Formula & Space group & System & Theory & Remark & Result \\
\hline
BO_ads → B_ads + O_ads on tetragonal-phase WSi$_2$(112), Si-terminated & - & - & optB88-vdW//rev-vdW-DF2 & the same calculation in rev-vdW-DF2 missed its lab check; the surface itself rearranges; a lower path, on which other bonds change too, may exist; the barrier may be too low, as DFT didn't follow the whole path & forward barrier E$_a$,fwd, referenced to the adsorbed reactant 1.59 eV \\
Y$_2$Si$_2$O$_7$ in non-crystalline form & - & reaction Si-O + H2O → Si-OH + H-O of one molecule with one Si-O bond, lowest-lying among such bonds considered & rev-vdW-DF2 on r2SCAN+rVV10 geometries & barely checked against measurements; a learned potential made the glass; probably about 0.2 eV too low, to judge by coupled cluster on molecules; the search is unsure in glasses with a metal; the molecule may have easier ways to react; the attacked bond doesn't fully break; includes a lasting rearrangement of the glass; a higher saddle may lie on the way & ΔE‡ (relative to the separated gas molecule and glass) 0.06 eV \\
the gas-phase dissociation AlCl2(SH)⁻ → AlCl(SH)⁻ + Cl & - & - & ωB97M-V//ωB97X-D3(BJ) & not checked against measurements & E$_{diss}$ at 0 K 3.84 eV \\
inward diffusion of O at the Si-terminated MnP-type RhSi(011) surface & - & axes b < a < c, 1.3 O atoms/nm², from its most stable site up to 2.15 Å deep to that 2.15 to 4.3 Å deep & r2SCAN+rVV10 on rescaled rev-vdW-DF2 geometries & not checked against measurements & E$_a$ (overall, without ZPE) 0.39 eV \\
Cl-covered Si(110) & - & reaction BH3(g) + Cl* → BH2* + HCl(g) (exchange with a surface group; the two bonds swap partners) at a surface Si atom, 1.25 nm² cell & HSE06-D3(BJ)//r2SCAN+rVV10 & not checked against measurements; includes the strain of a crowded layer & energy change on going from the separated reactants to the separated products 0.32 eV \\
low-density a-InGaZnO$_4$ (ρ = 5.24 g/cm³) & - & In atom (bonded to 6 O; 3.86 Å from the defect) at an O vacancy (charge 0; the missing O was bonded to 1 In, 2 Ga and 1 Zn; nearest metals Zn at 1.7 Å, Ga at 1.8 Å, Ga at 1.9 Å, In at 2.5 Å and Zn at 3.7 Å) & HSE06 on r2SCAN geometries & such values missed their lab check, which had only other elements; a learned potential made the glass & ¹¹⁵In quadrupolar coupling constant C_Q 313 MHz \\
MoSi$_2$ & I4/mmm, no. 139 & freestanding 1.81 nm (110) film, 8-atomic-layer slab, ordered H adsorption on the top side at a coverage of 5.6 × 10¹⁴ atoms/cm² & r²SCAN & not checked against measurements & surface binding energy per adsorbed H atom with respect to ½ H$_2$ (negative if favourable, not ZPE-corrected) -0.26 eV \\
Ge & Fd-3m & under a constant hydrostatic tension of 2 GPa, in tension along [111], other stresses relaxed, stress and strain counted from the hydrostatic state & GGA-PBEsol & - & tensile stress (true) at 15% extension 11.4 GPa; tensile stress (true) at 17.5% extension 11.6 GPa; tensile stress (true) at 20% extension 11.2 GPa \\
In-Ga-Zn oxide (amorphous, 1:1:4 metal atomic ratio) & - & Zn atom (bonded to 4 O at 1.98 to 2.05 Å), defect-free quenched configuration #4 & LAK on r2SCAN geometries & such values missed their lab check; a learned potential made the glass & ⁶⁷Zn quadrupole coupling constant (C_Q) 19.7 MHz \\
uncovered (0001) face of cobalt & - & Mo atom (in Cl2MoO; bonded to O and 2 Cl, and to 2 Co of the surface) of reacted MoOCl4 (split into Cl2MoO (on Co) and 2 × Cl (on Co)), surface concentration Γ = 1.19 nm⁻² & PBEsol ΔSCF on r2SCAN+rVV10 geometries & its lab check passed, but had no case like this; its calibration, in a metal, may not carry over; other products may be lower; about the mean of a spin-split line; less sure for a transition metal in a compound & Mo 3d5/2 BE (vs. E$_F$, one-point calibration to experiment) 228.84 eV \\
S vacancy near the interface of amorphous HfO$_2$ on single-layer MoS$_2$ & - & 1.5 Å into the monolayer MoS2 from interface 1, total charge 0, reaction: the S vacancy + H2 → 2 H on its cations & r2SCAN+rVV10 + transition-state theory with a kT/h prefactor & one path at one site in one model; a lower spin state wasn't relaxed; not checked against measurements & log10 of the ZPE-corrected forward rate constant in s⁻¹ at 125 °C 7.3; log10 of the ZPE-corrected forward rate constant in s⁻¹ at 400 °C 9.8; log10(k$_{reverse}$ [s⁻¹]) at 125 °C, incl. ZPE 2.1; log10(k$_{reverse}$ [s⁻¹]) at 400 °C, incl. ZPE 6.8 \\
gaseous Ru(allyl)Br(CO)⁻ & - & anion of: (allyl)bromo(carbonyl)ruthenium & ωB97M-V//ωB97X-D3(BJ) & - & multiplicity of the electronic ground state 2 \\
hydroxylated bixbyite In$_2$O$_3$(111) [3.4 bridging OH nm⁻², 1.1 OH nm⁻² → Cl] & - & A = 1.78 nm² per surface cell & r2SCAN+rVV10 & from a provisional projection & ICOHP_avg,before of retained In–O back bonds for surface In that ends up bonded to 1 added Cl -3.42 eV; mean ICOHP of the intact In–O back bonds after modification, for surface In bonded to 1 added Cl -3.51 eV \\
In-Ga-Zn oxide (amorphous, 1:3:2 metal atomic ratio) & - & Ga atom (bonded to 5 O; to 4 O without the defect; 3.33 Å from the defect) at an O vacancy holding two H (charge 0; as two H on metals; the missing O was bonded to 1 Ga and 3 Zn; nearest metals Ga at 1.8 Å, Zn at 2.0 Å, Zn at 2.2 Å, Zn at 2.2 Å and Ga at 3.0 Å) & r²SCAN & such values missed their lab check; a learned potential made the glass & ⁷¹Ga C_Q 5.9 MHz; quadrupolar asymmetry parameter η$_Q$ 0.70 \\
gas-phase reaction Sr(OEt)2 → Sr(OH)(OEt) + C2H4 & - & - & ωB97M-V//PBE0-D3(BJ) & not checked against measurements & ΔH_298K for the reaction 54.6 kJ mol⁻¹; Gibbs free energy of reaction at 298 K and 1 bar 10 kJ mol⁻¹; Gibbs free energy of reaction at 500 K and 1 bar -22 kJ mol⁻¹; Gibbs free energy of reaction at 700 K and 1 bar -55 kJ mol⁻¹ \\
ion-pair production in the gas phase (e + Sb(NH$_2$)$_2$ → Sb(NH$_2$)⁺ + NH$_2$⁻ + e) & - & - & B2GP-PLYP-D3(BJ)//ωB97X-D3(BJ) & not checked against measurements & thermodynamic threshold energy at 0 K 9.20 eV \\